First-principles data

the AlTiN₂(100) surface in P4/mmm (terminated by half a layer of TiN, with AlN beneath) was studied in r2SCAN, where its outer atoms move out from slab middle (Ti) equals -0.21 Å and its outer atoms move out from slab middle (N) equals -0.14 Å. The (021) surface of Y2PtS in Cmcm (ending in YS over Pt) was studied in r2SCAN, where its outer atoms move out from slab middle (S) equals -0.08 Å and its outer atoms move out from slab middle (Y) equals -0.05 Å. Within r2SCAN, the SrSn₄(150) surface in Cmcm (SrSn-terminated, with 6 Sn beneath) is found to have an outer atoms move out from slab middle (Sn) of -0.30 Å and an outer atoms move out from slab middle (Sr) of 0.10 Å. the Y₂ZrS₅(110) surface in Pnma (S-terminated, with 2 S beneath) was studied in r2SCAN, where its outer atoms move out from slab middle (S) equals -0.05 Å. Within r2SCAN, the (101̄1) surface plane of gurimite (Ba₃V₂O₈) (terminated by half a layer of Ba, with Ba and O beneath) is found to have an outer atoms move out from slab middle (Ba) of -0.51 Å. the SrCa₂SnTe₄(111) surface in P2/m (SrCa₂SnTe₄-terminated, with SrCa₂SnTe₄ beneath) was studied in r2SCAN+rVV10, where its outer atoms move out from slab middle (Sr) equals 0.00 Å, its outer atoms move out from slab middle (Ca) equals -0.14 Å and its outer atoms move out from slab middle (Sn) equals -0.16 Å. Within r2SCAN, the CuAu-ordered CuAlS₂(112) surface (CuAlS₂-terminated, with CuAlS₂ beneath) is found to have an outer atoms move out from slab middle (Al) of -0.58 Å and an outer atoms move out from slab middle (Cu) of -0.50 Å. Within r2SCAN, the PuCoAl(010) surface in Amm2 (Pu-terminated, with Co beneath) is found to have an outer atoms move out from slab middle (Pu) of -0.04 Å. Within r2SCAN+U, the monoclinic MnGeO₃(010) surface (terminated by 2 O, with Mn beneath) is found to have an outer atoms move out from slab middle (O) of -0.06 Å. Within r2SCAN+rVV10, the (331) surface of vacancy-ordered double perovskite Rb2PdBr6 in Fm-3m (ending in 2 Br (out of RbBr3) over RbBr (out of RbBr3) and Pd) is found to have an outer atoms move out from slab middle (Br) of -0.04 Å. the GeAs₄Se₇(101̄2) surface in P3̄m1 (Se-terminated, with AsSe beneath) was studied in r2SCAN+rVV10, where its outer atoms move out from slab middle (Se) equals -0.07 Å. the delafossite SmCuO₂(011̄5) surface (terminated by half a layer of SmO₂, with Cu beneath) was studied in r2SCAN, where its outer atoms move out from slab middle (Sm) equals -0.34 Å. Within r2SCAN, the YSc₃O₆(001) surface in P2₁/m (O-terminated, with ScO beneath) is found to have an outer atoms move out from slab middle (O) of -0.05 Å. the Sc₂Co₃Ir(011̄2) surface in R3̄m (terminated by half a layer of Co, with Sc beneath) was studied in r2SCAN, where its outer atoms move out from slab middle (Co) equals -0.18 Å. the Li₂Cu₂TeO₆(110) surface in C2/m (O-terminated, with Cu beneath) was studied in r2SCAN, where its outer atoms move out from slab middle (O) equals -0.08 Å. Within r2SCAN, the full-Heusler Ni₂MnGe(111) surface (terminated by half a layer of Mn, with Ni beneath) is found to have an outer atoms move out from slab middle (Mn) of -0.06 Å. the GdB₆(100) surface in Pm3̄m (terminated by half a layer of Gd, with B beneath) was studied in r2SCAN, where its outer atoms move out from slab middle (Gd) equals -0.39 Å. the LaAl₄(101) surface in I4/mmm (terminated by half a layer of La, with Al beneath) was studied in r2SCAN, where its outer atoms move out from slab middle (La) equals -0.40 Å. the ThCr2Si2-type LaPd₂As₂(001) surface (terminated by half a layer of La, with As beneath) was studied in r2SCAN, where its outer atoms move out from slab middle (La) equals -0.43 Å. the CsCl-type RhIn(111) surface in Pm3̄m (terminated by half a layer of Rh, with In beneath) was studied in r2SCAN, where its outer atoms move out from slab middle (Rh) equals -0.35 Å. the CaCuO₂(001) surface in Cmmm (terminated by half a layer of Ca, with CuO₂ beneath) was studied in r2SCAN (remark: The ionisation energy lies outside the usual range, so it may be wrong), where its outer atoms move out from slab middle (Ca) equals -0.39 Å. Within r2SCAN+rVV10, the (010) surface of Ba3SnP3 in P21/c (ending in Sn over P) is found to have an outer atoms move out from slab middle (Sn) of -0.54 Å. The (103) surface of SrSn4Te5 in Immm (ending in SnTe over SnTe and SrTe) was studied in r2SCAN+rVV10, where its outer atoms move out from slab middle (Sn) equals -0.25 Å and its outer atoms move out from slab middle (Te) equals -0.07 Å. The (100) surface of Cd2Sn2Sb3P in C2 (ending in half a plane of Sb over Sn) was studied in r2SCAN+rVV10, where its outer atoms move out from slab middle (Sb) equals 0.11 Å. The (001) surface of LaAuOSe in Cmme (ending in half a plane of Au over Se) was studied in r2SCAN, where its outer atoms move out from slab middle (Au) equals -1.17 Å. The (110) surface of LuCu5 in F-43m (ending in half a plane of Cu over LuCu3) was studied in r2SCAN, where its outer atoms move out from slab middle (Cu) equals -0.10 Å. the Y₅Ge₃O(0001) surface in P6₃/mcm (terminated by half a layer of Y₂O, with Y₃Ge₃ beneath) was studied in r2SCAN, where its outer atoms move out from slab middle (Y) equals 0.09 Å and its outer atoms move out from slab middle (O) equals -0.70 Å. Within r2SCAN, the SrCa₂YS₄(001) surface in P2/m (terminated by half a layer of SrCa, with 2 S beneath) is found to have an outer atoms move out from slab middle (Sr) of 0.04 Å and an outer atoms move out from slab middle (Ca) of -0.31 Å. Within r2SCAN, the (001) surface of KTlO in C2/m (ending in Tl over O) is found to have an outer atoms move out from slab middle (Tl) of -0.14 Å. the gamma-orthorhombic B(011) surface (B-terminated, with B, B and B beneath) was studied in r2SCAN, where its outer atoms move out from slab middle (B) equals -0.47 Å. Within r2SCAN+rVV10, the (0001) surface of Sn3Te2Se in P-3m1 (ending in half a plane of Se over Sn) is found to have an outer atoms move out from slab middle (Se) of 0.11 Å. Within r2SCAN+rVV10, the CaSn₂N₂(0001) surface in R3̄m (Sn-terminated, with N beneath) is found to have an outer atoms move out from slab middle (Sn) of 0.00 Å.